With PBE, we obtain for rhombohedral TiYSc2O6 (R32, No. 155) (at 15 GPa) a ΔV/V of -9.290 %.
With PBE, we obtain for orthorhombic MnWC2 (Amm2, No. 38) (remark: doubtful: it includes the strain energy of another functional's geometry) a ΔEf of 0.60 eV/atom.
Calculations on BaFe2ZrO6 (R3) with PBE yield an average volume per atom of 12.8 Å^3/atom.
Calculations on tetragonal Li3Al (I4/mmm, No. 139) with revTPSS yield a DOS within ~0.2 eV of EF of 0.392 states/eV per atom and an average vF of 6.637 10⁵ m/s.